Relaxed structures from a DFT study of an O dangling bond (backed by one Si) near the interface of SiO2 on Si(001) (model 3)

They can include metastable forms and reference structures, such as a clean host or a free molecule. Learned potentials proposed many of the starting structures, and made any amorphous part.

A reaction's end (H8O69Si133), relaxed in r2SCAN:
210
Lattice="10.8886 0 0 0 10.8886 0 0.5359 0.1607 30.0152" pbc="T T T"
O 2.815 8.204 0.147
O 8.31 2.717 0.255
Si 4.394 4.103 0.614
Si 1.659 7.112 0.597
Si 3.938 9.324 0.616
Si 1.29 1.303 0.707
Si 9.145 9.115 0.732
Si 7.242 1.572 0.782
Si 7.454 7.391 0.762
Si 9.409 3.793 0.856
Si 2.818 5.414 1.834
Si 5.577 8.218 1.938
Si 2.835 0.049 1.959
Si 8.305 5.535 1.985
Si 0.091 8.216 1.961
Si 5.666 2.78 2.055
Si 8.3 10.851 2.095
Si 0.038 2.625 2.171
Si 4.226 1.392 3.33
Si 1.488 4.093 3.314
Si 4.22 6.767 3.253
Si 1.458 9.579 3.336
Si 6.969 4.173 3.405
Si 9.714 6.802 3.377
Si 6.842 9.571 3.407
Si 9.63 1.273 3.517
Si 2.852 8.16 4.626
Si 2.853 2.746 4.69
Si 0.164 5.44 4.731
Si 5.548 5.478 4.726
Si 8.28 8.175 4.692
Si 5.533 0.047 4.763
Si 8.289 2.745 4.756
Si 0.146 10.853 4.812
Si 1.503 1.382 6.09
Si 6.915 1.399 6.109
Si 4.204 4.101 6.077
Si 9.681 4.082 6.094
Si 1.521 6.822 6.06
Si 6.928 6.829 6.081
Si 4.175 9.522 6.058
Si 9.632 9.503 6.109
Si 8.297 5.447 7.426
Si 2.859 5.464 7.446
Si 11.019 8.149 7.433
Si 5.558 8.191 7.435
Si 2.839 10.889 7.437
Si 0.138 2.722 7.462
Si 5.561 2.754 7.453
Si 8.286 10.905 7.45
Si 4.201 1.376 8.783
Si 9.652 1.365 8.828
Si 1.504 4.087 8.805
Si 6.944 4.098 8.809
Si 4.22 6.824 8.82
Si 9.668 6.788 8.791
Si 1.472 9.528 8.797
Si 6.911 9.554 8.806
Si 8.287 8.156 10.116
Si 2.871 2.731 10.166
Si 8.288 2.735 10.189
Si 11.024 5.428 10.155
Si 5.595 5.458 10.171
Si 2.839 8.188 10.171
Si 5.547 10.934 10.154
Si 11.016 10.879 10.175
Si 1.516 1.356 11.514
Si 6.879 1.399 11.545
Si 4.245 4.09 11.534
Si 9.675 4.089 11.544
Si 1.499 6.776 11.515
Si 6.962 6.816 11.529
Si 9.623 9.496 11.491
Si 4.189 9.589 11.52
Si 10.958 8.089 12.831
Si 5.579 8.223 12.811
Si 8.218 10.845 12.81
Si 11.058 2.709 12.858
Si 2.906 5.453 12.888
Si 8.321 5.454 12.918
Si 2.849 10.926 12.945
Si 5.564 2.775 12.984
Si 9.604 1.312 14.073
Si 1.431 9.437 14.128
Si 1.562 4.055 14.224
Si 4.281 6.892 14.201
Si 6.971 4.158 14.343
Si 9.662 6.789 14.331
Si 6.887 9.524 14.252
Si 4.203 1.409 14.378
Si 10.885 10.747 15.394
Si 8.381 2.675 15.533
Si 2.818 8.178 15.519
Si 11.101 5.385 15.591
Si 5.763 5.756 15.646
Si 8.256 8.188 15.64
Si 5.582 10.901 15.673
Si 3.049 2.974 15.751
O 1.063 0.861 16.135
Si 10.115 3.639 16.789
Si 7.267 1.147 16.921
Si 4.218 4.628 16.862
Si 1.793 6.561 16.883
Si 4.005 9.635 16.892
Si 9.397 9.749 16.903
O 2.344 2.608 17.246
Si 0.831 2.006 17.257
Si 6.904 7.126 17.25
O 3.014 5.606 17.423
O 8.35 10.906 17.436
H 3.096 10.568 17.616
O 5.009 4.001 18.141
O 6.746 1.987 18.222
H 9.716 4.017 18.157
O 1.073 7.208 18.192
O 9.987 8.991 18.236
Si 5.373 8.525 18.382
O 0.345 1.246 18.6
Si 6.309 3.399 18.877
O 7.555 4.447 18.889
O 9.554 6.42 18.916
Si 10.609 7.66 18.937
Si 7.978 6.013 19.117
O 6.011 9.782 19.253
O 4.741 7.5 19.51
Si 10.919 1.187 20.176
O 5.857 3.12 20.386
O 11.02 8.073 20.443
O 9.322 1.096 20.502
O 4.705 0.769 20.748
O 7.728 6.307 20.71
Si 5.657 10.358 20.734
O 0.633 2.528 20.827
O 0.703 10.711 20.754
O 3.271 2.91 20.981
Si 4.532 7.635 21.118
Si 4.744 2.315 21.228
Si 10.945 9.37 21.403
O 7.044 10.803 21.418
O 1.578 4.875 21.477
O 3.015 7.194 21.462
O 4.869 9.175 21.525
Si 8.601 0.188 21.649
Si 1.831 3.265 21.619
O 9.375 9.657 21.704
O 5.522 6.676 21.951
Si 7.012 6.103 22.159
Si 2.349 6.008 22.344
O 6.982 4.547 22.63
O 5.239 2.49 22.759
O 0.839 9.069 22.772
O 8.773 0.948 23.061
O 1.887 2.746 23.148
O 3.539 5.228 23.101
O 7.716 6.955 23.348
O 1.377 6.623 23.474
Si 6.211 3.485 23.595
H 1.105 2.671 23.698
Si 0.691 7.997 23.968
H 1.078 0.449 24.122
O 10.037 7.696 24.247
H 11.266 0.475 24.361
O 7.238 2.564 24.437
Si 8.111 1.209 24.506
Si 3.957 5.131 24.648
O 5.35 4.32 24.678
Si 8.587 7.2 24.691
O 7.216 10.806 24.935
O 4.159 6.617 25.25
O 1.362 8.572 25.301
O 2.769 4.362 25.407
O 9.348 1.454 25.523
O 8.71 5.796 25.511
O 7.975 8.359 25.655
O 5.461 8.865 25.759
Si 6.919 9.559 25.937
H 2.86 10.544 25.854
O 0.772 2.735 26.096
Si 4.581 7.658 26.41
Si 2.164 9.395 26.439
Si 10.192 2.253 26.64
Si 2.059 3.591 26.609
O 9.379 3.612 27
Si 8.983 5.191 26.99
O 3.263 8.35 27.054
O 3.14 2.601 27.292
O 5.327 4.132 27.414
O 6.986 10.183 27.439
O 5.425 6.816 27.52
O 1.121 9.938 27.558
O 5.39 1.426 27.723
O 1.624 4.714 27.678
O 10.209 6.038 27.66
O 7.629 5.359 27.848
O 10.422 1.205 27.859
Si 4.583 2.802 27.99
Si 6.04 5.43 28.097
Si 6.171 0.222 28.489
Si 0.572 5.536 28.572
Si 11.056 10.766 28.567
O 9.925 9.764 29.172
O 1.375 6.746 29.28
H 7.702 7.303 29.346
O 5.112 10.175 29.285
O 7.211 0.931 29.494
O 4.419 3.097 29.579
O 10.858 4.506 29.648
H 2.334 2.412 29.727
O 5.765 5.347 29.7
O 0.985 0.332 29.882

A reaction's end (H8O69Si133), relaxed in r2SCAN:
210
Lattice="10.8886 0 0 0 10.8886 0 0.5359 0.1607 30.0152" pbc="T T T"
O 2.813 8.202 0.144
O 8.311 2.713 0.257
Si 4.394 4.103 0.614
Si 1.658 7.109 0.594
Si 3.936 9.323 0.614
Si 1.286 1.304 0.711
Si 9.138 9.113 0.736
Si 7.243 1.569 0.785
Si 7.45 7.388 0.764
Si 9.408 3.791 0.858
Si 2.818 5.414 1.834
Si 5.575 8.218 1.939
Si 2.833 0.047 1.957
Si 8.304 5.533 1.985
Si 0.089 8.214 1.958
Si 5.665 2.778 2.055
Si 8.299 10.85 2.1
Si 0.039 2.628 2.175
Si 4.224 1.391 3.329
Si 1.488 4.095 3.316
Si 4.218 6.767 3.254
Si 1.456 9.577 3.334
Si 6.967 4.171 3.405
Si 9.713 6.802 3.376
Si 6.839 9.57 3.409
Si 9.63 1.273 3.519
Si 2.85 8.16 4.627
Si 2.852 2.746 4.69
Si 0.162 5.441 4.733
Si 5.548 5.478 4.726
Si 8.278 8.175 4.692
Si 5.53 0.047 4.764
Si 8.288 2.745 4.757
Si 0.146 10.852 4.813
Si 1.502 1.382 6.09
Si 6.913 1.399 6.11
Si 4.203 4.101 6.077
Si 9.679 4.083 6.095
Si 1.519 6.823 6.062
Si 6.928 6.829 6.081
Si 4.172 9.522 6.059
Si 9.63 9.503 6.11
Si 8.296 5.448 7.427
Si 2.858 5.465 7.447
Si 5.557 8.192 7.435
Si 11.018 8.151 7.435
Si 2.838 10.89 7.438
Si 0.137 2.722 7.462
Si 5.56 2.755 7.454
Si 8.285 10.905 7.451
Si 4.199 1.378 8.783
Si 9.651 1.366 8.828
Si 1.503 4.087 8.805
Si 6.942 4.1 8.81
Si 4.219 6.825 8.821
Si 9.666 6.79 8.792
Si 1.471 9.53 8.798
Si 6.909 9.555 8.806
Si 8.286 8.158 10.117
Si 2.869 2.732 10.167
Si 8.287 2.736 10.189
Si 11.023 5.429 10.156
Si 5.594 5.46 10.173
Si 2.838 8.19 10.171
Si 5.545 10.936 10.154
Si 11.014 10.881 10.176
Si 1.514 1.358 11.516
Si 6.878 1.401 11.545
Si 4.244 4.092 11.535
Si 9.674 4.091 11.544
Si 1.498 6.778 11.514
Si 6.961 6.819 11.531
Si 9.621 9.499 11.492
Si 4.188 9.592 11.52
Si 10.958 8.092 12.83
Si 5.579 8.227 12.812
Si 8.216 10.847 12.812
Si 11.055 2.711 12.861
Si 2.906 5.456 12.888
Si 8.321 5.456 12.919
Si 2.848 10.928 12.946
Si 5.563 2.776 12.984
Si 9.6 1.315 14.076
Si 1.429 9.44 14.128
Si 1.56 4.059 14.223
Si 4.28 6.896 14.2
Si 6.97 4.159 14.342
Si 9.663 6.793 14.33
Si 6.886 9.528 14.256
Si 4.203 1.412 14.379
Si 10.884 10.751 15.396
Si 8.377 2.678 15.538
Si 2.816 8.18 15.519
Si 11.101 5.39 15.591
Si 5.765 5.761 15.643
Si 8.261 8.194 15.641
Si 3.047 2.979 15.748
Si 5.582 10.905 15.679
O 1.065 0.87 16.127
Si 10.113 3.645 16.788
Si 7.266 1.151 16.932
Si 4.218 4.633 16.855
Si 1.792 6.565 16.884
Si 4.005 9.632 16.893
Si 9.4 9.754 16.91
O 2.345 2.614 17.244
Si 6.913 7.123 17.247
Si 0.831 2.013 17.251
O 3.015 5.611 17.421
O 8.35 10.909 17.442
H 3.098 10.561 17.625
O 5.012 4.002 18.128
O 6.747 1.988 18.236
H 9.716 4.022 18.156
O 1.075 7.21 18.196
O 9.989 8.994 18.243
Si 5.38 8.52 18.375
O 0.341 1.248 18.59
Si 6.303 3.404 18.881
O 7.552 4.449 18.898
O 9.558 6.425 18.93
Si 10.614 7.665 18.947
Si 7.982 6.014 19.121
O 6.016 9.781 19.241
O 4.757 7.492 19.507
Si 10.909 1.202 20.166
O 5.827 3.141 20.386
O 9.31 1.11 20.484
O 11.036 8.083 20.451
O 4.701 0.777 20.718
O 7.727 6.311 20.713
Si 5.652 10.366 20.715
O 0.62 2.549 20.806
O 0.692 10.728 20.75
O 3.249 2.896 21.028
Si 4.54 7.636 21.113
Si 4.733 2.313 21.232
Si 10.934 9.388 21.4
O 7.032 10.82 21.406
O 1.562 4.881 21.507
O 3.023 7.191 21.451
O 4.866 9.181 21.508
Si 8.592 0.195 21.628
Si 1.802 3.267 21.639
O 9.355 9.658 21.664
O 5.527 6.687 21.961
Si 7.015 6.105 22.163
Si 2.352 6.02 22.35
O 6.984 4.548 22.631
O 5.255 2.476 22.757
O 0.799 9.119 22.792
O 8.779 0.942 23.043
O 3.539 5.231 23.105
H 3.37 10.681 23.145
O 1.81 2.724 23.163
O 7.727 6.954 23.35
H 3.091 0.424 23.416
O 1.397 6.668 23.474
Si 6.222 3.476 23.593
H 1.053 2.798 23.746
Si 0.69 8.029 23.976
O 10.046 7.69 24.267
O 7.257 2.559 24.432
Si 8.129 1.2 24.494
Si 3.965 5.125 24.649
O 5.352 4.306 24.674
Si 8.592 7.195 24.697
O 7.232 10.801 24.93
O 4.172 6.609 25.253
O 1.364 8.617 25.303
O 2.773 4.357 25.403
O 9.378 1.438 25.496
O 8.707 5.787 25.511
O 7.975 8.352 25.662
O 5.464 8.866 25.756
Si 6.924 9.558 25.935
H 2.858 10.575 25.915
O 0.784 2.721 26.08
Si 4.59 7.656 26.409
Si 2.169 9.405 26.462
Si 10.203 2.239 26.625
Si 2.065 3.582 26.605
O 9.388 3.598 26.984
Si 8.986 5.176 26.986
O 3.268 8.343 27.051
O 3.146 2.593 27.288
O 5.324 4.133 27.413
O 6.989 10.184 27.436
O 5.439 6.817 27.519
O 1.124 9.915 27.594
O 5.398 1.428 27.726
O 1.623 4.699 27.676
O 10.212 6.025 27.656
O 10.43 1.194 27.847
O 7.634 5.34 27.849
Si 4.586 2.801 27.99
Si 6.046 5.427 28.096
Si 6.174 0.22 28.489
Si 0.574 5.526 28.57
Si 11.049 10.761 28.577
O 9.91 9.767 29.177
O 1.379 6.737 29.276
H 7.7 7.301 29.347
O 5.111 10.173 29.282
O 7.213 0.923 29.499
O 4.416 3.098 29.578
O 10.858 4.501 29.648
H 2.33 2.404 29.721
O 5.767 5.346 29.7
O 0.963 0.337 29.898

A reaction's end (H8O69Si133), relaxed in r2SCAN:
210
Lattice="10.8886 0 0 0 10.8886 0 0.5359 0.1607 30.0152" pbc="T T T"
O 2.811 8.201 0.145
O 8.312 2.713 0.256
Si 4.395 4.11 0.626
Si 1.654 7.109 0.595
Si 3.934 9.32 0.617
Si 1.285 1.305 0.715
Si 9.135 9.116 0.739
Si 7.242 1.572 0.786
Si 7.449 7.389 0.765
Si 9.412 3.791 0.855
Si 2.815 5.417 1.84
Si 5.574 8.217 1.941
Si 2.833 0.047 1.96
Si 8.307 5.534 1.984
Si 0.088 8.217 1.96
Si 5.668 2.782 2.061
Si 8.296 10.852 2.103
Si 10.926 2.628 2.178
Si 4.225 1.393 3.33
Si 1.487 4.096 3.32
Si 4.217 6.768 3.258
Si 1.456 9.577 3.337
Si 6.973 4.174 3.409
Si 9.713 6.803 3.377
Si 6.838 9.571 3.411
Si 9.629 1.274 3.522
Si 2.85 8.162 4.63
Si 2.853 2.746 4.692
Si 0.162 5.443 4.735
Si 5.55 5.479 4.728
Si 8.279 8.176 4.694
Si 5.53 0.048 4.766
Si 8.289 2.746 4.761
Si 0.146 10.853 4.815
Si 1.503 1.382 6.092
Si 6.914 1.399 6.112
Si 4.205 4.101 6.079
Si 9.681 4.084 6.099
Si 1.52 6.824 6.064
Si 6.928 6.83 6.084
Si 4.173 9.524 6.062
Si 9.631 9.503 6.111
Si 8.297 5.449 7.429
Si 2.86 5.465 7.448
Si 5.558 8.193 7.437
Si 11.019 8.151 7.437
Si 2.839 10.891 7.441
Si 0.139 2.723 7.465
Si 5.561 2.755 7.456
Si 8.286 10.906 7.452
Si 4.201 1.378 8.785
Si 9.653 1.366 8.83
Si 1.505 4.088 8.807
Si 6.944 4.1 8.812
Si 4.22 6.826 8.823
Si 9.668 6.79 8.794
Si 1.472 9.53 8.8
Si 6.911 9.555 8.808
Si 8.288 8.158 10.119
Si 2.872 2.733 10.169
Si 8.289 2.737 10.191
Si 11.025 5.429 10.158
Si 5.595 5.461 10.174
Si 2.84 8.19 10.174
Si 5.547 10.937 10.156
Si 11.016 10.881 10.178
Si 1.517 1.358 11.517
Si 6.88 1.401 11.547
Si 4.246 4.093 11.537
Si 9.677 4.091 11.546
Si 1.5 6.777 11.517
Si 6.963 6.818 11.532
Si 9.624 9.498 11.493
Si 4.191 9.592 11.522
Si 10.959 8.091 12.833
Si 5.582 8.227 12.813
Si 8.219 10.847 12.812
Si 11.06 2.711 12.862
Si 2.907 5.456 12.89
Si 8.323 5.457 12.92
Si 2.851 10.929 12.948
Si 5.565 2.777 12.985
Si 9.606 1.313 14.075
Si 1.431 9.439 14.129
Si 1.563 4.058 14.227
Si 4.282 6.897 14.202
Si 6.973 4.16 14.344
Si 9.664 6.792 14.334
Si 6.891 9.527 14.256
Si 4.205 1.413 14.379
Si 10.888 10.749 15.397
Si 8.384 2.677 15.534
Si 2.818 8.18 15.52
Si 11.103 5.389 15.595
Si 5.768 5.762 15.645
Si 8.263 8.193 15.646
Si 5.586 10.906 15.675
Si 3.05 2.977 15.752
O 1.068 0.87 16.127
Si 10.117 3.641 16.792
Si 7.273 1.149 16.923
Si 4.22 4.634 16.857
Si 1.794 6.566 16.888
Si 4.006 9.638 16.889
Si 9.405 9.752 16.913
O 2.348 2.611 17.248
Si 0.835 2.008 17.256
Si 6.91 7.128 17.252
O 3.016 5.61 17.422
O 8.353 10.908 17.441
H 3.099 10.568 17.618
O 5.017 4.008 18.131
O 6.755 1.994 18.221
H 9.715 4.019 18.159
O 1.079 7.213 18.2
O 9.995 8.997 18.249
Si 5.371 8.524 18.377
O 0.347 1.237 18.593
Si 6.312 3.406 18.874
O 7.557 4.455 18.901
O 9.561 6.428 18.929
Si 10.619 7.667 18.952
Si 7.984 6.021 19.123
O 6.004 9.781 19.252
O 4.732 7.497 19.5
Si 10.911 1.187 20.168
O 5.842 3.122 20.375
O 9.312 1.091 20.482
O 11.04 8.078 20.458
O 7.731 6.324 20.715
Si 5.648 10.352 20.733
O 4.696 0.765 20.751
O 0.62 2.534 20.81
O 0.698 10.719 20.759
O 3.256 2.9 20.991
Si 4.523 7.625 21.108
Si 4.735 2.315 21.221
Si 10.943 9.38 21.413
O 7.034 10.801 21.415
O 1.558 4.859 21.513
O 3.007 7.178 21.452
O 4.862 9.164 21.52
Si 8.594 0.183 21.632
Si 1.814 3.248 21.63
O 9.364 9.649 21.68
O 5.509 6.657 21.935
Si 7.004 6.102 22.155
Si 2.342 6.004 22.352
O 6.998 4.543 22.615
O 5.247 2.503 22.745
O 0.811 9.11 22.807
O 8.781 0.94 23.042
O 1.861 2.679 23.143
O 3.533 5.226 23.11
O 7.676 6.956 23.361
O 1.377 6.645 23.471
Si 6.227 3.484 23.585
H 1.119 2.735 23.747
Si 0.666 8.002 23.974
O 10.01 7.676 24.214
O 7.253 2.556 24.422
Si 8.127 1.2 24.49
H 4.234 1.336 24.629
O 5.373 4.329 24.667
Si 3.97 5.122 24.651
Si 8.567 7.192 24.691
O 7.234 10.797 24.927
H 4.466 1.126 25.302
O 4.156 6.608 25.258
O 1.3 8.548 25.337
O 2.795 4.327 25.404
O 9.372 1.442 25.496
O 8.7 5.789 25.511
O 7.973 8.353 25.666
O 5.46 8.865 25.757
H 2.782 10.534 25.833
Si 6.92 9.559 25.935
O 0.781 2.721 26.077
Si 4.579 7.659 26.409
Si 2.13 9.379 26.448
Si 10.199 2.243 26.623
Si 2.059 3.582 26.608
O 9.386 3.603 26.983
Si 8.974 5.178 26.987
O 3.256 8.352 27.044
O 3.118 2.598 27.332
O 5.298 4.136 27.42
O 6.979 10.193 27.433
O 5.424 6.82 27.522
O 1.605 4.724 27.647
O 1.115 9.917 27.594
O 5.38 1.431 27.741
O 10.188 6.033 27.671
O 10.425 1.199 27.847
O 7.615 5.334 27.842
Si 4.569 2.804 28.009
Si 6.029 5.429 28.097
Si 6.168 0.223 28.494
Si 0.563 5.532 28.566
Si 11.044 10.766 28.578
O 9.904 9.774 29.18
O 1.371 6.738 29.278
H 7.7 7.3 29.348
O 5.112 10.169 29.286
O 7.209 0.928 29.5
O 4.417 3.099 29.599
O 10.866 4.492 29.643
H 2.33 2.41 29.734
O 5.76 5.351 29.703
O 0.962 0.342 29.895

A reaction's end (H8O69Si133), relaxed in r2SCAN:
210
Lattice="10.8886 0 0 0 10.8886 0 0.5359 0.1607 30.0152" pbc="T T T"
O 2.816 8.191 0.149
O 8.323 2.703 0.242
Si 4.401 4.106 0.631
Si 1.661 7.1 0.602
Si 3.936 9.313 0.622
Si 1.289 1.282 0.711
Si 9.14 9.099 0.747
Si 7.252 1.561 0.77
Si 9.437 3.774 0.827
Si 7.454 7.377 0.767
Si 2.822 5.411 1.846
Si 5.58 8.21 1.941
Si 2.836 0.035 1.966
Si 8.327 5.518 1.965
Si 0.095 8.207 1.966
Si 5.678 2.77 2.053
Si 8.302 10.845 2.098
Si 0.049 2.618 2.171
Si 4.231 1.386 3.327
Si 1.492 4.087 3.32
Si 4.224 6.763 3.261
Si 1.46 9.568 3.343
Si 6.987 4.164 3.396
Si 9.718 6.79 3.375
Si 6.843 9.566 3.409
Si 9.635 1.268 3.517
Si 2.856 8.154 4.635
Si 2.86 2.739 4.691
Si 0.167 5.434 4.736
Si 5.562 5.47 4.721
Si 8.283 8.168 4.689
Si 5.535 0.042 4.765
Si 8.296 2.739 4.758
Si 0.149 10.848 4.814
Si 1.507 1.377 6.091
Si 6.919 1.394 6.11
Si 4.213 4.096 6.075
Si 9.684 4.077 6.099
Si 1.523 6.816 6.065
Si 6.933 6.824 6.082
Si 4.177 9.519 6.063
Si 9.634 9.497 6.109
Si 8.301 5.444 7.429
Si 2.866 5.459 7.447
Si 0.133 8.146 7.436
Si 5.562 8.187 7.436
Si 2.841 10.886 7.441
Si 0.143 2.718 7.465
Si 5.565 2.75 7.455
Si 8.289 10.9 7.451
Si 4.202 1.375 8.785
Si 9.655 1.362 8.83
Si 1.509 4.083 8.807
Si 6.946 4.097 8.812
Si 4.223 6.822 8.823
Si 9.67 6.787 8.794
Si 1.474 9.526 8.801
Si 6.913 9.551 8.808
Si 8.289 8.155 10.119
Si 2.873 2.729 10.17
Si 8.291 2.734 10.191
Si 11.028 5.426 10.157
Si 5.597 5.458 10.176
Si 2.842 8.187 10.174
Si 5.548 10.934 10.155
Si 11.018 10.878 10.179
Si 1.517 1.357 11.52
Si 6.878 1.4 11.546
Si 4.247 4.09 11.539
Si 9.678 4.09 11.547
Si 1.501 6.775 11.517
Si 6.963 6.817 11.534
Si 9.623 9.497 11.494
Si 4.191 9.59 11.523
Si 10.96 8.089 12.83
Si 5.581 8.226 12.816
Si 8.215 10.846 12.811
Si 11.058 2.711 12.865
Si 2.908 5.454 12.892
Si 8.324 5.456 12.922
Si 2.851 10.928 12.95
Si 5.565 2.776 12.988
Si 9.596 1.316 14.073
Si 1.431 9.437 14.129
Si 1.563 4.059 14.23
Si 4.281 6.895 14.205
Si 6.971 4.162 14.347
Si 9.665 6.795 14.333
Si 6.887 9.529 14.259
Si 4.204 1.413 14.384
Si 10.886 10.754 15.388
Si 8.378 2.679 15.54
Si 2.816 8.179 15.522
Si 11.103 5.393 15.595
Si 8.266 8.2 15.644
Si 5.766 5.764 15.651
Si 5.582 10.906 15.683
Si 3.049 2.978 15.759
O 1.071 0.887 16.095
Si 10.114 3.648 16.789
Si 7.266 1.155 16.936
Si 4.22 4.634 16.866
Si 1.793 6.566 16.893
Si 4.002 9.633 16.896
Si 9.406 9.763 16.911
Si 0.827 2.008 17.24
O 2.342 2.609 17.252
Si 6.915 7.136 17.253
O 3.017 5.614 17.43
O 8.35 10.913 17.444
H 3.093 10.564 17.622
O 5.015 4.008 18.141
O 6.75 1.995 18.239
H 9.719 4.024 18.159
O 1.077 7.214 18.205
O 9.993 9 18.241
Si 5.384 8.539 18.385
O 11.201 1.209 18.55
Si 6.311 3.411 18.888
O 7.559 4.457 18.898
O 9.561 6.438 18.947
Si 10.619 7.678 18.955
Si 7.984 6.024 19.125
O 6.004 9.821 19.233
O 4.786 7.518 19.537
Si 10.922 1.231 20.138
O 5.843 3.149 20.396
O 9.332 1.176 20.502
O 11.044 8.115 20.453
O 4.68 0.804 20.727
O 0.673 2.6 20.68
O 7.714 6.317 20.715
Si 5.66 10.412 20.709
O 0.698 10.766 20.75
O 3.258 2.957 21.034
Si 4.575 7.677 21.142
Si 4.725 2.344 21.235
O 1.599 4.971 21.401
Si 10.93 9.427 21.393
O 7.039 10.901 21.37
O 3.05 7.269 21.488
O 4.921 9.218 21.532
Si 8.599 0.248 21.624
Si 1.782 3.351 21.574
O 9.347 9.701 21.634
O 5.533 6.705 21.999
Si 7.024 6.113 22.174
Si 2.343 6.076 22.321
O 6.987 4.556 22.642
O 5.232 2.505 22.767
O 0.774 9.159 22.796
O 8.761 0.951 23.062
O 1.504 2.847 23.081
O 3.488 5.244 23.111
H 3.319 10.878 23.176
H 2.801 0.504 23.315
O 7.757 6.959 23.348
O 1.362 6.695 23.439
Si 6.215 3.491 23.601
H 1.956 3.263 23.823
Si 0.684 8.061 23.972
O 10.049 7.729 24.312
O 7.226 2.559 24.45
Si 8.099 1.197 24.507
O 5.341 4.342 24.668
Si 3.928 5.111 24.65
Si 8.596 7.205 24.709
O 7.186 10.794 24.919
O 2.745 4.205 25.307
O 4.056 6.562 25.333
O 1.403 8.633 25.282
O 9.325 1.415 25.539
O 8.712 5.796 25.519
O 7.95 8.351 25.664
O 5.434 8.824 25.727
Si 6.884 9.546 25.92
H 2.863 10.602 25.933
O 0.764 2.68 26.159
Si 4.55 7.648 26.431
Si 2.165 9.43 26.464
Si 2.042 3.558 26.611
Si 10.165 2.223 26.651
O 9.364 3.597 26.991
Si 8.975 5.176 26.993
O 3.255 8.374 27.081
O 3.132 2.607 27.327
O 5.304 4.142 27.421
O 6.938 10.17 27.422
O 5.419 6.823 27.533
O 1.643 4.771 27.593
O 1.094 9.933 27.572
O 5.386 1.436 27.737
O 10.195 6.021 27.68
O 7.618 5.348 27.846
O 10.368 1.183 27.885
Si 4.579 2.809 28.011
Si 6.033 5.434 28.105
Si 6.159 0.218 28.489
Si 0.584 5.521 28.553
Si 11.026 10.755 28.584
O 9.908 9.74 29.185
O 1.378 6.722 29.288
H 7.704 7.304 29.348
O 5.1 10.18 29.294
O 7.218 0.913 29.486
O 4.418 3.102 29.598
O 10.909 4.444 29.608
H 2.341 2.376 29.722
O 5.766 5.35 29.709
O 0.957 0.322 29.898
